F-terminated Si(001)-(2×1), reaction H(g) + F* → HF(g) (abstraction by a radical) at a surface Si atom, 2.36 nm² simulation cell by r2SCAN+rVV10 (remark: not checked against measurements) => reaction energy from separated reactants to separated products -0.24 eV
tetragonal CuAl2 (copper dialuminide) [I4/mcm], Cu_Al–V_Al defect complex by RPBE + transition-state theory with r2SCAN vibrations (remark: the same calculation in r2SCAN missed its lab check on diffusion in compounds; a lower path may exist) => log10 D_defect (cm²/s) at 300 °C, in-plane (⊥ c) -8.5
orthorhombic PtSi (platinum silicide) [Pnma], random vacancies on the Pt sublattice, c = 12.0/100 per lattice site, or 24% relative to Pt sites only, static ions, directional average by LDA + Kubo-Greenwood on PBEsol geometries (remark: not checked against measurements; the perfect host distorts too; part may come from the host's own distortion; a cell changed shape, which a film might not allow) => residual (zero-temperature) resistivity 196 uOhm cm, residual resistivity per unit defect concentration 16 μΩ cm per % of sites
amorphous HfO2 with 6.7 OH per nm², reaction Hf(NEtMe)4 → HfC12H32N4(H)* (in which the surface's O-H bond parts, with what it took from the surface in brackets; Hf(NEtMe)4 = tetrakis(ethylmethylamido)hafnium) at a full inhibitor layer of butanethiol (bound by BuSH + OH* → C4H9S* + H2O; 3.3 per nm²), less one molecule per cell,, 1.19 nm² cell, gas at 10 Pa by transition-state theory on rev-vdW-DF2//r2SCAN+rVV10 (remark: not checked against measurements; from a constrained structure, not a true saddle; one patch of a glass that a learned potential made; the product can fall back, so it assumes a further step that takes 1 s; with estimated vibrations) => log10 of the net turnover frequency in s⁻¹ at 150 °C, neglecting competing reactions -3.4, log10 of the net turnover frequency in s⁻¹ at 250 °C, neglecting competing reactions -6.6, log10 of the net turnover frequency in s⁻¹ at 350 °C, neglecting competing reactions -8.8
gaseous butanol (BuOH), O atom (bonded to H and C), free molecule by r2SCAN on r2SCAN+rVV10 geometries => O Bader charge (ground state) -1.16 e, Bader charge of O with the core hole (hole charge included) -0.77 e
orthorhombic TiSi2 (titanium disilicide) [Cmcm], random vacancies on the Ti sublattice, 36% of Ti sites, equivalent to 12.1 per 100 total lattice sites by LDA on PBEsol geometries (remark: a cell changed shape, which a film might not allow) => density of states at the Fermi level 0.40 states/(eV atom)
aqueous equilibrium [LaF4(H2O)3]⁻ ⇌ [LaF4(OH)(H2O)]²⁻ + H2O + H⁺ by PBE0-D3(BJ)/SMD//B3LYP-D4 with 12 explicit outer waters (remark: the same calculation in ωB97M-V/SMD missed its lab check; the method's mean absolute error on like measurements is 2.2 log units) => acidity constant pK_a at 25 °C 14.6
α-cristobalite SiO2(101) with 4.9 single silanols per nm², reaction O-SiMe3* + SiH2Cl2 → O-SiH2Cl* + SiMe3Cl (inhibitor's displacement; following O-H* + SiMe3(NMe2) → O-SiMe3* + HNMe2; the grafted Si is bonded to one O of the surface), 1.63 nm² cell by transition-state theory on ωB97M-V//r2SCAN+rVV10 with a CCSD(T) cluster correction (remark: not checked against measurements) => log10[k(300 °C)/s⁻¹], starting from the adsorbed state -11.1, log10[k(400 °C)/s⁻¹], starting from the adsorbed state -7.9
Co [Fm-3m], free-standing 1.73 nm thick (100) film, 10 atomic layers by DFT-PBEsol => relaxed d_1,2 (top layer = 1) 1.663 angstrom, relaxed d_2,3 (top layer = 1) 1.759 angstrom, relaxed d_3,4 (top layer = 1) 1.724 angstrom
B substituting for Si at the coincidence interface of C54 TiSi2(001) with Si-terminated 3C-SiC(111), one solute atom in 0.59 nm², cells matched 3:7 at the surfaces, in-plane twist 10.7°, SiC strains 1.6% and 1%, abc setting ordered shortest to longest by DFT-r2SCAN (remark: not checked against measurements; an idealized interface, with no sites tried inside the SiC) => minimum segregation energy over all sites, relative to a substitutional site in bulk TiSi2 (negative if bound) -1.20 eV
SiCl3I* → SiCl3* + I* on the Si-terminated NbSi2(10-12) surface by optB88-vdW//rev-vdW-DF2 (remark: not checked against measurements) => ΔE_rxn (species adsorbed separately) -1.34 eV
interstitial oxygen in amorphous indium gallium zinc oxide (In:Ga:Zn = 2:1:3), charge -2, as an oxide ion, with O bonded to Ga at 1.91 Å, Zn at 1.91 Å, Zn at 1.94 Å, Zn at 2.11 Å by DFT-r2SCAN (remark: a learned potential made the glass) => highest harmonic vibrational frequency of the defect atoms (host fixed) 576 1/cm, net charge on that O (Bader partitioning) -1.30 e
conversion of the ring substituent C(CH3)2 to C(CH2)(CH3) in adsorbed cyclo[C(C(CH3)2)CHCHC(CH3)CHCH], with release of H* onto Ru(10-11) by r2SCAN+rVV10//rev-vdW-DF2 (remark: the same calculation in rev-vdW-DF2 missed its lab check) => Ea from the adsorbed reactant 0.21 eV
Cu(111) with adsorbed GeF4 and no other surface species or termination layer, non-dissociative adsorption, θ = 1.14 nm⁻² by r2SCAN+rVV10 (remark: this method missed its lab check; at best metastable, as a reacted form is lower in r2SCAN+rVV10) => adsorption energy (negative if bound) -1.15 eV
the aqueous cleavage of the Ti-O bond of TiF3-OTi(OH)3 (a cluster model of TiO2) by F⁻, 3 further explicit waters, etchant at 1 mol/L, a path on which the metal first binds the new group by ωB97M-V/SMD//B3LYP-D4 (remark: this method missed its lab check; the change with temperature is unreliable; the metal has fewer neighbors than in many solids, so may react far more easily than its film; the metal may hold too few waters; ωB97M-V's barriers on metals are below measured ones; forms with a further bridge, which can be much lower, were left out) => effective activation Gibbs energy at 80 °C (maximum rise above the lowest preceding minimum, reactants included) 52.4 kJ mol⁻¹, log10 of the per-bond transition state theory rate in s⁻¹ at 80 °C in 1 M etchant 5.1
the reactant complex of the gas-phase protolysis AlF3 + (CH3)2NNH2 → Al(CH3N(CH3)NH)F2 + HF, singlet by ωB97X-D3(BJ) => entropy relative to the separated reactants at 298 K and 1 bar -171.0 J/(mol K), Hirshfeld fragment charge (first reactant) -0.40 e
the aqueous oxidation of the Ge-H bond of GeF3-H by HO2⁻, 3 further explicit waters, etchant at 1 mol/L, multistep oxidation by r2SCAN-D4/SMD//B3LYP-D4 (remark: this method missed its lab check; the change with temperature is unreliable; ωB97M-V's barriers for Ge and SiGe are far above those from measured etch rates) => log10 of the per-bond transition state theory rate in s⁻¹ at 80 °C in 1 M etchant 2.4
clean Si(001)-2x1, one subsurface Sb just under the site, reaction SiH4(g) → SiH3* + H* (dissociative adsorption) at the two atoms of one dimer (bare Si and bare Si), 2.36 nm² simulation cell by r2SCAN+rVV10 (remark: its electronic state is in doubt) => d(Si–Si) at the TS (bond formed) 2.74 angstrom, TS distance between the H and Si atoms that become bonded 1.59 angstrom, TS bond length of the Si–H bond that is cleaved 1.77 angstrom, lower limit of the transition-state imaginary frequency 209 1/cm
second intermediate in the aqueous cleavage of the Si-N bond of SiH(NH2)2-NHSiH3 (a cluster model of hydrogen-rich nitride or polysilazane) by OH⁻, 3 further explicit waters, etchant at 1 mol/L, associative path; at this point: adduct by ωB97M-V/SMD//B3LYP-D4 => WBI of the Si–N bond to the leaving group 0.31, IAO-derived charge of the silicon center 1.52 e, IAO-derived partial atomic charge on the N being displaced -0.97 e, new-bond Si–O Wiberg index 0.62
formation of [Ru(C2H3N3)(H2O)5]²⁺ from [Ru(H2O)6]²⁺ and C2H3N3 in aqueous solution with release of H2O, ligand, in any protonation state: 1,2,4-triazole by PBE0-D3(BJ)/SMD//B3LYP-D4 with no outer waters (remark: the same calculation in ωB97M-V/SMD missed its lab check; the method's mean absolute error on like measurements is 8.8 log units) => log10 of the stability constant at 25 °C 9.7
gas-phase dissociative ionization e⁻ + SiH2(PMe3) → SiH2⁺ + PMe3 + 2 e⁻ by ωB97M-V//ωB97X-D3(BJ) (remark: not checked against measurements) => Eth (thermochemical, 0 K) 10.63 eV
V_O defect in the interface region of a-Al2O3 on a-InGaZnO4, 4.3 Å from interface 1 in a-Al2O3, coordinated by 4 Al by TASK (remark: one site in one model; shallow levels aren't counted; includes a wider rearrangement of the stack; a lower structure may be missing) => lowest-formation-energy charge state across the whole amorphous InGaZnO4 band gap 2 e
B substituting for Si at the coincidence interface of Si-terminated NiSi2(111) with Ti-terminated TiN(111), A = 0.88 nm² per solute, coincidence lattice of 7:12 surface meshes, azimuthal rotation 10.9°, TiN strained by -2.8% and -2.8% by DFT-r2SCAN (remark: not checked against measurements; an idealized interface, with no sites tried inside the TiN; the conductor would break within itself first) => bulk-to-surface segregation energy (substitutional in NiSi2 to the TiN fracture face, negative when the surface is preferred) -0.01 eV
NH3 adsorbed on β-Si3N4(0001) carrying 6.0 F atoms and 6.0 NH groups per square nanometre, non-dissociative adsorption, θ = 0.67 nm⁻² by rev-vdW-DF2//r2SCAN+rVV10 (remark: not checked against measurements) => adsorption energy (negative if bound) -0.39 eV
monoclinic HfZrO4 (HZO) [Pc], Ga at the Hf position, -1 charge state, polar o-phase, Hf and Zr ordered on alternate (001) planes by DFT-r2SCAN => QTAIM charge of a single Zr atom 4.1 Å away from the defect centre 2.67 e, QTAIM charge of a single O atom 4.8 Å away from the defect centre -1.34 e
CH3NCH2 adsorbed on the Si-terminated Mo3Si(110) surface by r2SCAN+rVV10//rev-vdW-DF2 (remark: the same calculation in rev-vdW-DF2 missed its lab check) => adsorption energy E_ads (negative = bound) -1.74 eV, ΔEf (vs. CH4(g), NH3(g), H2(g)) 1.75 eV
AlN (aluminum nitride) [P63mc], ordered alloy with silicon at a site fraction x = 1/8 on the nitrogen sublattice, WZ structure, P3m1 Al8N7Si cell, charge state q = 0, (10-10)[-12-10] shear loading, other σij = 0 by RPBE (remark: not checked against measurements; earlier instabilities weren't tested) => theoretical strength in shear τth (first local maximum of the Cauchy stress) 11.4 GPa, critical engineering shear strain at the stress peak 26.6 %, change in ideal shear strength relative to the pure host -36.8 %
substitutional H at the O site in an amorphous Al2O3 stack between Mo(110) electrodes with 6.2 extra O/nm², interface #1, 1.0 Å from the electrode's outermost atomic layer, first shell of 1 Al and 3 Mo, 8.9×10¹³/cm² by DFT-r2SCAN (remark: one site in one model; not checked against measurements) => formation energy with the electron reservoir at the electrode Fermi level and H2 and O2 molecules as the atomic reservoirs 3.39 eV
clean W(110), C atom (in C10H10Hf; bonded to H and 2 C, and to 2 W of the surface; one of 2 alike) of reacted HfCp2Me2 (split into C10H10Hf (on W) and 2 × CH3 (on W)), θ = 0.88 nm⁻² by r2SCAN ΔSCF on r2SCAN+rVV10 geometries (remark: its lab check passed, but had no case like this; other products may be lower) => C 1s core-electron binding energy (CEBE) from EF on a scale anchored to one measured line 284.51 eV
bilayer ZrSe2 (antiparallel, AbC AcB stacking), biaxial strain of +2%, stacking sequence read from the bottom up, capital letters denote anions by DFT (LDA) (remark: not checked against measurements) => distance from the top atomic plane of the lower layer to the bottom atomic plane of the upper layer 2.933 angstrom, ΔV (top vacuum − bottom vacuum) 95.0 mV, wavenumber of the rigid-layer shear mode 13.4 1/cm, rigid-layer compressional mode frequency 34.2 1/cm, interlayer electrostatic potential difference (top minus bottom, averaged over each layer's atoms) 78.1 mV
ZrO2:Mn (Pca2₁, 6.25% cation-site substitution, 3.12% of O sites vacant for charge balance), zero stress, one Zr30Mn2O62 SQS supercell, best unconstrained minimum-energy path found for switching 32 f.u. by HSE06 on r2SCAN+rVV10 geometries => calculated bandgap energy (at the transition state) 3.71 eV
gaseous Ru(O2CH), name: (formato)ruthenium by ωB97M-V//ωB97X-D3(BJ) (remark: not a one-electron transition, so may not be a spectrum's first strong band) => energy of the relaxed anion relative to the anion at the neutral geometry -0.11 eV